* H-passivated Ge(111), one H per top Ge, reaction Ge-H* + AlMe3 → Ge-AlMe2* + CH4 (ligand exchange on a hydrogen-ended surface), 1.25 nm² cell: transition-state theory on rev-vdW-DF2//r2SCAN+rVV10 (remark: not checked against measurements) log10 of the surface reaction rate constant in s⁻¹, starting from the adsorbed state, at 300 °C 4.8, log10 of the surface reaction rate constant in s⁻¹, starting from the adsorbed state, at 400 °C 5.9
* hydroxylated α-cristobalite SiO2(101) (single silanols, 4.9 OH/nm²), reaction Mg-O-H* + AlMe3 → Mg-O-AlMe2* + CH4 (next cycle's ligand exchange; following O-H* + MgCp2 → O-Mg(C5H5)* + CpH and then O-Mg(C5H5)* + H2O → O-Mg(OH)* + CpH; the grafted Mg is bonded to two O and one OH of the surface), 1.63 nm² cell: transition-state theory on RPBE//r2SCAN+rVV10 (remark: r2SCAN+rVV10 missed its lab check on barriers; other bonds change too; the reference surface relaxed to a lower form; the starting fragment isn't quite the equation's; the surface rearranged as it relaxed) base-10 logarithm of the forward reaction rate constant (s⁻¹) from the adsorbed complex at 100 °C -0.6, base-10 logarithm of the forward reaction rate constant (s⁻¹) from the adsorbed complex at 200 °C 2.2, base-10 logarithm of the forward reaction rate constant (s⁻¹) from the adsorbed complex at 300 °C 4.1, base-10 logarithm of the forward reaction rate constant (s⁻¹) from the adsorbed complex at 400 °C 5.4
* (0001) face of β-Si3N4 bearing 6.0 NH2 and 6.0 NH per 100 Å², reaction N-H* + GeMe4 → N-GeMe3* + CH4 (first ligand exchange), 1.50 nm² cell: transition-state theory on HSE06-D3(BJ)//r2SCAN+rVV10 with a ωB97M-V cluster correction (remark: r2SCAN+rVV10 missed its lab check on barriers) base-10 logarithm of the forward reaction rate constant (s⁻¹) from the adsorbed complex at 100 °C -21.3, base-10 logarithm of the forward reaction rate constant (s⁻¹) from the adsorbed complex at 200 °C -14.2, base-10 logarithm of the forward reaction rate constant (s⁻¹) from the adsorbed complex at 300 °C -9.6, base-10 logarithm of the forward reaction rate constant (s⁻¹) from the adsorbed complex at 400 °C -6.4